Cs3ScBi2 (Ibam)
functional: r²SCAN shifted to the HSE06 gap with spin–orbit coupling
calculated E_onset − E_g: 0.45 eV
photon energy hν at the 10 per micron onset of direct absorption: 1.62 eV
α at 589 nm (direct transitions only): 21 per μm
η_max of an ideal 0.5 μm thick solar cell (direct transitions only): 17.6 %

KBeAsO4 (I-4)
functional: r²SCAN
potassium 3p occupation number per atom: 6.0
potassium 3p band centre (filled states only, valence band top at zero): -10.49 eV
arsenic 4s occupation number per atom: 0.5
arsenic 4s band centre (filled states only, valence band top at zero): -8.33 eV
arsenic 4p occupation number per atom: 1.2
arsenic 4p band centre (filled states only, valence band top at zero): -4.51 eV

AlMnGe (Cm)
functional: r²SCAN
elastic stiffness C46: -3.8 GPa

HfVF6 (Fm-3m)
functional: r²SCAN+U
Pugh's ratio B/G: 2.34
longitudinal acoustic velocity: 5.56 km s⁻¹
shear-wave speed c_s: 2.90 km s⁻¹
average elastic wave velocity v_m: 3.24 km s⁻¹
Debye characteristic temperature: 376 K
minimal lattice thermal conductivity (k_min): 0.96 W m-1 K-1

Ag7In2Ga2 (C2/m)
functional: r²SCAN
V_zz at the In nucleus: -12.1 ×10²¹ V/m²
EFG asymmetry parameter η at the In site: 0.09
size of the In NMR quadrupolar coupling C_Q: 226 MHz
highest In NQR frequency: 37.7 MHz
V_zz at the Ga nucleus: -12.4 ×10²¹ V/m²
EFG asymmetry parameter η at the Ga site: 0.14

Na3InF6 (R-3)
functional: r²SCAN
energy above hull (E_hull): 9 meV atom⁻¹
energy of cohesion: 4.03 eV atom⁻¹
density ρ: 3.52 g/cm3

MnSO4 (F-43m)
functional: HSE06
calculated E_gap: 5.97 eV

ZnPt2Ca (R-3m)
functional: r²SCAN
platinum 5d occupation number per atom: 9.3
barycentre of the filled part of the Pt 5d band referenced to the Fermi energy: -3.21 eV
zinc 3d occupation number per atom: 10
barycentre of the filled part of the Zn 3d band referenced to the Fermi energy: -7.37 eV

Sn4PdIr3La2 (P-4m2), 193Ir nuclear gamma resonance (NGR) spectrum
functional: r²SCAN
average Mössbauer isomer shift (IS) referenced to iridium metal: 0.07 mm/s

In2PdLa6 (P-62m)
functional: r²SCAN
logarithmic volume derivative of the magnetic moment: 6.98
incompressibility K: 32.9 GPa

Ga3Rh4MgLa2 (P-4m2)
functional: r²SCAN
unscreened plasma energy of the conduction electrons: 3.40 eV
smallest principal value of unscreened ħω_p: 3.03 eV
energy of the lowest plasmon mode: 12.91 eV
solar-weighted absorptance of an optically thick sample: 41 %
VLT (10 nm film): 21 %
width of the hyperbolic frequency range: 0.00 eV

HfScSr2O6 (C2/m)
functional: r²SCAN
size of the Sc NMR quadrupolar coupling C_Q: 3.83 MHz
highest Sc NQR frequency: 0.820 MHz
V_zz at the Hf nucleus: -4.15 ×10²¹ V/m²
EFG asymmetry parameter η at the Hf site: 0.29
size of the Hf NMR quadrupolar coupling C_Q: 338 MHz
highest Hf NQR frequency: 71.7 MHz

Zn2FeZr3 (Cmmm)
functional: r²SCAN
V_zz at the Fe nucleus: -0.44 ×10²¹ V/m²
EFG asymmetry parameter η at the Fe site: 0.70

AuCaSr3 (Cm)
functional: r²SCAN
logarithmic volume derivative of the magnetic moment: -0.04
incompressibility K: 17.0 GPa

C12H8CuN8NiO4 (C2/c)
functional: r²SCAN+rVV10
hole eff. mass (12° from c): 11 mₑ

CuTi2O10P2 (P2_1/c)
functional: r²SCAN
elastic stiffness C11: 136 GPa
elastic stiffness C12: 105 GPa
elastic stiffness C13: 83.6 GPa
elastic stiffness C22: 165 GPa
elastic stiffness C23: 92.3 GPa
elastic stiffness C33: 190 GPa

Mn2SnP3O12 (R-3c)
functional: r²SCAN+U
magnetization M: 0.50 μB per atom

Th2N2Se (P6_3/mmc)
functional: r²SCAN
electronic band gap at the r2SCAN level without SOC: 1.66 eV

AlIr7 (Fm-3m)
functional: r²SCAN
density of states at the Fermi energy including spin-orbit interaction: 0.70 per eV per atom
cohesive energy E_c including the spin-orbit interaction: 6.29 eV atom⁻¹

Pd7Ge (Fm-3m)
functional: r²SCAN
V_zz at the Ge nucleus: 0.00 ×10²¹ V/m²

MgSe2 (Pnnm)
functional: r²SCAN
shortest Se–Se bond length: 2.38 Å
Mg–Se nearest-neighbor distance: 2.71 Å

Lu2Ni3Si5 (Ibam)
functional: r²SCAN
partial DOS of Lu 5d states at E_F per eV and Lu atom: 0.28
partial DOS of Lu 4f states at E_F per eV and Lu atom: 0.003
partial DOS of Ni 3d states at E_F per eV and Ni atom: 0.25
partial DOS of Si 3p states at E_F per eV and Si atom: 0.16

AuRbH (Cmmm)
functional: r²SCAN+rVV10
electron effective mass m*: 0.37 mₑ

Tl3Se2F (C2/c)
functional: r²SCAN+rVV10
V_zz at the Se nucleus: -21.7 ×10²¹ V/m²
EFG asymmetry parameter η at the Se site: 0.51
V_zz at the F nucleus: 2.32 ×10²¹ V/m²
EFG asymmetry parameter η at the F site: 0.17

Ag2S (Cmcm)
functional: r²SCAN shifted to the HSE06 gap
refractive index along the a axis at 589 nm: 3.29
refractive index n_b at 589 nm: 3.13
refractive index along the c axis at 589 nm: 2.89
experiment: Ag2S (P21/c): refractive index = 3.55 (at 589 nm)

Ag2TeSe2S (Cc)
functional: r²SCAN+rVV10 shifted to the HSE06 gap
static index of refraction (electronic only): 3.97
optical dielectric constant: 15.7
refractive index at 589 nm: 4.27
optical anisotropy Δn in the long-wavelength limit: 0.147
optical anisotropy Δn (589 nm): 1.476
photon energy hν at the 1 per micron onset of direct absorption: 1.12 eV

FrCmS2 (R-3m)
functional: r²SCAN+rVV10
total magnetic moment: 0.00 μB per formula unit

Zn12Tm (I4/mmm)
functional: r²SCAN
shortest Zn–Zn bond length: 2.54 Å
Tm–Zn nearest-neighbor distance: 3.08 Å

TiMn2Na3S6 (C2/m)
functional: r²SCAN
average volume per atom: 18.7 A^3/atom

CrCaCsF6 (Imma)
functional: r²SCAN+U
V_zz at the Cs nucleus: -1.70 ×10²¹ V/m²
EFG asymmetry parameter η at the Cs site: 0.27
size of the Cs NMR quadrupolar coupling C_Q: 0.141 MHz
highest Cs NQR frequency: 0.030 MHz
V_zz at the Ca nucleus: 3.37 ×10²¹ V/m²
EFG asymmetry parameter η at the Ca site: 0.46

GaIr2Sc (P4/mmm)
functional: r²SCAN
V_zz at the Sc nucleus: -1.28 ×10²¹ V/m²
EFG asymmetry parameter η at the Sc site: 0.00
size of the Sc NMR quadrupolar coupling C_Q: 6.83 MHz
highest Sc NQR frequency: 1.46 MHz
V_zz at the Ga nucleus: 2.26 ×10²¹ V/m²
EFG asymmetry parameter η at the Ga site: 0.00

NaAgMn2Br6 (R3)
functional: r²SCAN+U+rVV10
energy above hull (E_hull): 44 meV atom⁻¹
density ρ: 4.55 g/cm3